| Formula | Case | Functional | Remark | Theoretical mean energy of the second-lowest minority-spin Tl p level in the gap (above the valence band edge) [eV] | Theoretical bottom of the second-lowest minority-spin Tl p level in the gap (above the valence band edge) [eV] | Theoretical top of the second-lowest minority-spin Tl p level in the gap (above the valence band edge) [eV] | Filling of the second-lowest minority-spin Tl p level in the gap [%] | Share on Tl of the second-lowest minority-spin Tl p level in the gap [%] |
|---|---|---|---|---|---|---|---|---|
| 3C polytype of SiC (F-43m) with thallium substituting for 3.12% of the carbon at a dopant density of 1.5×10²¹ cm⁻³ | periodic array of neutral dopants, at the undoped r2SCAN lattice, no spin-orbit coupling | HSE06 on r2SCAN geometries | not checked against measurements | 2.33 | 2.33 | 2.33 | 50 | 31 |